Calculated properties

Formula; Space group; Case; Theory; Remark; Highest-frequency Γ mode without LO–TO splitting [1/cm]
Al₄AsSb₃; P3m1, No. 156; -; GGA-PBEsol; without LO-TO splitting; 352
Zr₃Y; P4/mmm, No. 123; -; HSE12; without LO-TO splitting; 185
AlRbSi; P6₃/mmc, No. 194; -; GGA-PBEsol; without LO-TO splitting; 436
SrAg2Al2; I4/mmm; -; WC; without LO-TO splitting; 321
Cd₄MgO₅; I4/m, No. 87; (100)-plane biaxial strain: +2%; SevenNet-0 (machine-learned potential); without LO-TO splitting; 423
MgCdTe2; P-4m2; -; GGA-PBEsol; without LO-TO splitting; 256
MgBiO3; R-3; +2% biaxial strain in the (10-10) plane; MACE-MPA-0 (machine-learned potential); without LO-TO splitting; 503
Ti₂Ta₂CN₃; P3m1, No. 156; -; MACE-MPA-0 (machine-learned potential); without LO-TO splitting; 528
Ba2SnTe3; P-3m1; -; GGA-PBEsol; without LO-TO splitting; 126
IrLiRb₂I₆; P-3m1, No. 164; -; DFT-LDA; without LO-TO splitting; 257
MnAl; Cmcm; -; PET-OMat-S (machine-learned potential); without LO-TO splitting; 409
MgHf3C; Pm-3m; -; GGA-PBEsol; without LO-TO splitting; 605